Simulation summary

When the 24 Zn atoms in amorphous Ga-Zn oxide (Ga:Zn = 2:1) (defect-free, quenched sample 6) is calculated with HSE06 on r2SCAN geometries (remark: such values missed their lab check; a learned potential made the glass), the site-averaged absolute value of C_Q for ⁶⁷Zn (all Zn sites) is 25.3 MHz, the mean absolute ⁶⁷Zn quadrupolar coupling constant C_Q over the 20 sites coordinated by 4 O atoms is 23.8 MHz and the mean absolute ⁶⁷Zn quadrupolar coupling constant C_Q over the 3 sites coordinated by 5 O atoms is 23.9 MHz. When the 6 Zn atoms in amorphous In-Ga-Zn-O (In:Ga:Zn = 10:1:1) (undefected host, quenched structure no. 5) is calculated with HSE06 on r2SCAN geometries (remark: such values missed their lab check; a learned potential made the glass), the site-averaged absolute value of C_Q for ⁶⁷Zn (all Zn sites) is 20.9 MHz, the mean absolute ⁶⁷Zn quadrupolar coupling constant C_Q over the 3 sites coordinated by 4 O atoms is 21.4 MHz and the mean absolute ⁶⁷Zn quadrupolar coupling constant C_Q over the 3 sites coordinated by 5 O atoms is 20.4 MHz. We ran HSE06 on r2SCAN geometries on the 12 Zn atoms in amorphous In-Zn oxide (In:Zn = 5:1) (defect-free, quenched sample 3) (remark: such values missed their lab check; a learned potential made the glass) and found that its site-averaged absolute value of C_Q for ⁶⁷Zn (all Zn sites) is 18.7 MHz, its mean absolute ⁶⁷Zn quadrupolar coupling constant C_Q over the 8 sites coordinated by 4 O atoms is 20.6 MHz and its mean absolute ⁶⁷Zn quadrupolar coupling constant C_Q over the 4 sites coordinated by 5 O atoms is 15.1 MHz.